{"compound": "amorphous Al2O3 with 7.2 OH per nm²", "system": "reaction O-H* + HfCp2Me2 → O-Hf(C5H5)2Me* + CH4 (HfCp2Me2 = bis(cyclopentadienyl)dimethylhafnium), 1.11 nm² cell", "method": "ωB97M-V//r2SCAN+rVV10", "remark": "r2SCAN+rVV10 missed its lab check on barriers; one patch of a glass that a learned potential made; the slab has a lower form", "ETS relative to the separated reactants [eV]": -0.67}
{"compound": "clean (111) surface of copper", "system": "reaction HfCp(NMe2)3 → Hf(C5H5)(NMe2)2* + NMe2* (HfCp(NMe2)3 = (cyclopentadienyl)tris(dimethylamido)hafnium) at a full inhibitor layer of pyridine (bound by pyridine → C5H4N* + ½ H2; 4.7 per nm²), less one molecule per cell,, A = 1.48 nm² per cell", "method": "rev-vdW-DF2//r2SCAN+rVV10", "remark": "not checked against measurements; from a constrained structure, not a true saddle", "ETS relative to the separated reactants [eV]": 2.34, "ΔE‡ (from the adsorbed state) [eV]": 3.06, "ETS(inhibited) − ETS(uninhibited), each at its best site [eV]": 2.53}
{"compound": "amorphous Si3N4 with 4.3 NH2 and 4.3 NH per nm²", "system": "reaction N-H* + MoO2Cl2 → N-MoO2Cl* + HCl at a full inhibitor layer of 2,2,6,6-tetramethyl-3,5-heptanedione (enol) (bound by Hthd + NH2* → C11H19O2* + NH3; 1.7 per nm²), 1.16 nm² cell", "method": "optB88-vdW//r2SCAN+rVV10", "remark": "not checked against measurements; from a constrained structure, not a true saddle; its edge-sharing tetrahedra may be unusually reactive; one patch of a glass that a learned potential made; the slab has a lower form", "ETS relative to the separated reactants [eV]": 1.20, "ΔE‡ (from the adsorbed state) [eV]": 1.72}
{"compound": "methylated amorphous SiO2 (a model of SiOCH), with 2.8 Si-CH3 and 1.4 OH per nm²", "system": "reaction [C4H9O3P]H* + Ru(EtCp)(dmpd) → [C4H9O3P]Ru(EtCp)* + Hdmpd (Ru(EtCp)(dmpd) = (2,4-dimethylpentadienyl)(ethylcyclopentadienyl)ruthenium) at a full inhibitor layer of butylphosphonic acid (bound by BuPO3H2 + OH* → PC4H10O3* + H2O; 0.7 per nm²), 1.45 nm² cell", "method": "optB88-vdW//r2SCAN+rVV10", "remark": "not checked against measurements; one patch of a glass that a learned potential made; the slab may have a lower form; the top may be a constrained point on the way into the layer", "ETS relative to the separated reactants [eV]": 0.58}
{"compound": "clean (0001) surface of ruthenium", "system": "reaction [C2H5O]* + Hf(NMe2)4 → NMe2* + [C2H5O]Hf(NMe2)3 (Hf(NMe2)4 = tetrakis(dimethylamido)hafnium) at a full inhibitor layer of ethanol (bound by EtOH → C2H5O* + ½ H2; 5.7 per nm²), A = 1.57 nm² per cell", "method": "r2SCAN+rVV10", "remark": "not checked against measurements; from a constrained structure, not a true saddle; the top may be a constrained point on the way into the layer", "ETS relative to the separated reactants [eV]": 1.22}
{"compound": "clean (0001) surface of cobalt", "system": "reaction MoCl5 → MoCl5* (between the inhibitors) at a full inhibitor layer of acetic acid (bound by AcOH → C2H3O2* + ½ H2; 6.8 per nm²), less one molecule per cell,, A = 1.47 nm² per cell", "method": "r2SCAN+rVV10", "remark": "not checked against measurements; the inhibitors move aside, over an unknown barrier; the top may be a constrained point on the way into the layer", "ETS relative to the separated reactants [eV]": -1.67}
{"compound": "bare W(110)", "system": "reaction AlMe3 → C3H8Al* + H* (by C-H scission; AlMe3 = trimethylaluminium) at a full inhibitor layer of acetic acid (bound by AcOH → C2H3O2* + ½ H2; 7.4 per nm²), 1.48 nm² cell", "method": "rev-vdW-DF2//r2SCAN+rVV10", "remark": "not checked against measurements; the inhibitors move aside, over an unknown barrier", "ETS relative to the separated reactants [eV]": 2.67, "ΔE‡ (from the adsorbed state) [eV]": 3.74, "ETS(inhibited) − ETS(uninhibited), each at its best site [eV]": 4.08, "ΔE_rxn (separated reactants → adsorbed products) [eV]": 2.41}
{"compound": "clean (110) surface of molybdenum", "system": "reaction Mo(CO)6 → Mo(CO)5* + CO* at a full inhibitor layer of butanal (bound by butanal → C4H7O* + ½ H2; 5.9 per nm²), less one molecule per cell,, A = 1.54 nm² per cell", "method": "rev-vdW-DF2//r2SCAN+rVV10", "remark": "not checked against measurements", "ETS relative to the separated reactants [eV]": 1.66, "ΔE‡ (from the adsorbed state) [eV]": 1.98, "ETS(inhibited) − ETS(uninhibited), each at its best site [eV]": 6.29, "ΔE_rxn (separated reactants → adsorbed products) [eV]": -0.29}